When Co$_2$NiSi$_6$ (C2/m) (C2/m ordered phase) is calculated with GGA-PBEsol, the ΔE$_f$ is -0.6 eV/atom.
We ran r²SCAN on Mn4InAlC2 (P-6m2) (remark: doubtful: it includes the strain energy of another functional's geometry) and found that its ΔE$_f$ is -0.1 eV/atom.
We ran PET-OMat-S (machine-learned potential) on ScCo$_3$P$_2$ (P6/mmm) and found that its ΔE$_f$ is -0.7 eV/atom.
When cubic PbZrO3 (Pm-3m) is calculated with r²SCAN, the ΔE$_f$ is -2.7 eV/atom.
We ran GGA-PBE on MnRh$_2$Cu$_2$ (P4/mmm) and found that its ΔE$_f$ is 0.0 eV/atom.
We ran rev-vdW-DF2 on PbSnSbH (Amm2) and found that its ΔE$_f$ is 0.3 eV/atom.
As measured, GaN (P63mc) has a formation enthalpy of -37.7 kcal/mol (N2 equilibrium pressure). When GaN is calculated with MS2, the ΔE$_f$ is -0.4 eV/atom.
We ran PET-OMat-S (machine-learned potential) on Sc$_3$SnC (Pm-3m) and found that its ΔE$_f$ is -0.8 eV/atom.
When Fe$_2$Co$_2$PtNi (P4mm) is calculated with MACE-MPA-0 (machine-learned potential), the ΔE$_f$ is 0.0 eV/atom.
We ran r²SCAN on PbGe$_3$ (P6$_3$mc) (remark: doubtful: it includes the strain energy of another functional's geometry) and found that its ΔE$_f$ is 0.2 eV/atom.
We ran r²SCAN on In$_4$N$_3$As (Pmm2) and found that its ΔE$_f$ is -0.1 eV/atom.
We ran PBE+D3 on PbSiC$_2$ (P6$_3$mc) and found that its ΔE$_f$ is 0.9 eV/atom.